Computed values

amorphous InGaZnO4, interstitial H (charge 0; as H on metal; nearest metals Zn at 1.8 Å, Zn at 2.3 Å, In at 3.2 Å, Ga at 3.2 Å and In at 3.3 Å) by LAK on r2SCAN geometries (remark: not checked against measurements; a learned potential made the glass; the structure isn't a minimum in HSE06; this form is never the stable one in HSE06) → standard deviation of the whole ESR pattern from In, Ga and H hyperfine splittings 18.7 mT, standard deviation of the whole ESR pattern from In, Ga and H hyperfine splittings (without the nucleus that adds most) 3.7 mT, participation ratio of the spin (as a share of a cell of about 170 atoms) 0.031
methyl-terminated amorphous SiO$_2$ with residual OH (2.8 Si-CH$_3$ and 1.4 OH per nm²), a model of SiOCH, (tert-butylimido)tris(dimethylamido)tantalum adsorbed on a full inhibitor layer of (dimethylamino)trimethylsilane (bound by SiMe3(NMe2) + H* → SiC3H9* + C2H7N; 0.7 per nm²), surface cell area 1.45 nm² by transition-state theory on r2SCAN+rVV10 (remark: not checked against measurements; one patch of a glass that a learned potential made; the slab may have a lower form; with estimated vibrations) → Arrhenius activation energy of molecular desorption (250 °C) 0.82 eV, log10 of the prefactor of molecular desorption in s⁻¹ (250 °C) 19.8, log10 of the rate constant of molecular desorption in s⁻¹ (150 °C) 10.0, log10 of the rate constant of molecular desorption in s⁻¹ (250 °C) 11.9, log10 of the rate constant of molecular desorption in s⁻¹ (350 °C) 13.1
a-Al$_2$O$_3$ (7.2 OH/nm²), reaction O-H* + HfCl4 → O-HfCl3* + HCl at a full inhibitor layer of acetic acid (bound by AcOH + OH* → C2H3O2* + H2O; 5.4 per nm²), less one molecule per cell,, 1.11 nm² periodic slab, gas held at 10 Pa by transition-state theory on r2SCAN+rVV10 (remark: not checked against measurements; one patch of a glass that a learned potential made; the reference layer relaxed to a lower form; the slab has a lower form; with estimated vibrations) → Arrhenius activation energy of the reaction from the adsorbed state (250 °C) 1.93 eV, log10 of the prefactor of the reaction from the adsorbed state in s⁻¹ (250 °C) 13.1, log10 of the rate constant of the reaction from the adsorbed state in s⁻¹ (250 °C) -5.5, log10 of the reaction probability per collision (250 °C) -6.8
diamond cubic silicon (Fd$\bar{3}$m, no. 227), substitutional cobalt (CoSi), charge -1, spin 1, about Cs symmetry, nucleus: Si with 4 Si at 2.35 to 2.36 Å, 5.93 Å from the atom with the most spin, mean of 4 alike by DFT-HSE06 (remark: the isotropic part lacks core polarization) → isotropic ²⁹Si hyperfine coupling a -6.32 MHz, axial ²⁹Si hyperfine coupling b (A∥ = a + 2b) -0.70 MHz
gas-phase reaction ZnH(OMe) → ZnH2 + HCHO by ωB97M(2)//PBE0-D3(BJ) (remark: not checked against measurements) → reaction enthalpy at 298 K 126.6 kJ/mol
substitutional N_O defect at the (100) 180° domain wall of Pca2_1 ZrO$_2$, with the tetragonal pattern reversed and the polar layers in register, charge -1, defect at (0.25, 0.25, 0.25) of the non-polar parent's cell, 4-fold O site, one defect per 51 Å² of wall by HSE06 on r2SCAN+rVV10 geometries (remark: not checked against measurements; uncorrected for its images' field, which can attract the wall) → binding energy to the wall (positive if they attract) -0.009 eV, size of its energy difference between the two domains 0.002 eV
0.25 ML O(hcp)-(2×2)/Ru(0001) + 11.9 F(ads) per nm², removal of one surface atom as RuOF4(g), 1.01 nm² supercell by RPBE//r2SCAN+rVV10 (remark: not checked against measurements; a rebuilt layer, which a real surface needn't reach; an upper bound) → removal energy (at the easiest site found, with any ligands taken from the surface) 1.00 eV
gas-phase dissociative ionization e⁻ + MoMeCl2 → MoCl2⁺ + CH3 + 2 e⁻ by CCSD(T)//ωB97X-D3(BJ) (remark: not checked against measurements) → thermochemical threshold energy at 0 K 11.08 eV